trigonal WMoAs2Br2 (P3m1, no. 156), (0001) in-plane biaxial strain of -2% by r2SCAN+rVV10 → computed E_g^dir 1.081 eV
tetragonal NaAlSe2 (I4/mcm, no. 140) by HSE06 → computed E_g^dir 3.649 eV
monoclinic zirconium germanate (Cm, no. 8) by GW (G0W0@PBEsol) → computed E_g^dir 5.132 eV
Zn4SeTe2S (Cm), +0.8% uniaxial strain along [001] by r²SCAN → computed E_g^dir 1.356 eV